Ti substituting for Sc in LiSc2RuO6 (P21/c) (1 in 8) was studied in r2SCAN+D3(BJ) (remark: not the ground state), where its M_tot per cell equals 11 μ_B and its maximum local spin moment equals 1.690 μ_B.
Mn substituting for Mg (6-fold site) in Mg2SiO4 (Cmc21) (1 in 12) was studied in r2SCAN+rVV10, where its M_tot per cell equals 5 μ_B and its maximum local spin moment equals 4.196 μ_B.
Within r²SCAN, a neutral Ti interstitial in Ba2TiSnO6 (Fm-3m) (40-atom cell) is found to have a M_tot per cell of 2 μ_B.
Within BEEF-vdW, a neutral Cl-site vacancy (site 1 of 3) in MoOCl3 (C2) (30-atom cell) is found to have a M_tot per cell of 7 μ_B and a maximum local spin moment of 1.091 μ_B.